Simulation summary

compound; space group; case; theory; density of states within about 0.4 eV of the Fermi level [states/eV per atom]
PdBiSe; P3m1; -; HLE17; 0.461
W2OF8; C2/m; -; rVV10; 0.490
FeCoHfSi2; I-4m2; gold atom occupying a cobalt lattice site, 1 in every 5 substituted; optPBE-vdW; 0.519
Sc8As4S3; C2/m; indium atom occupying a scandium lattice site (next to 3 As and 2 S), 12.5% In doping; rSCAN; 0.349
NbVMo3; C2/c; W substituting for Mo (next to 7 Mo, 6 Nb and 1 V), 1 in 18; DFT-PBEsol; 0.607
CaY2Ag6; P6/mmm; neutral hydrogen interstitial, supercell size: 27 atoms; DFT-PBEsol; 0.557
AlB2-type YB2; -; phosphorus atom occupying a boron lattice site, 1 in every 16 substituted; DFT-r2SCAN; 0.275
In2Te3; P-3m1; -; mBEEF; 0.443